DFT results

| compound | symmetry | functional | formation enthalpy [eV/atom] |
|---|---|---|---|
| Cd₂Si₂PAs₃ | C2, #5 | PET-MAD-S 1.6+D3(BJ) (machine-learned potential) | -0.21 |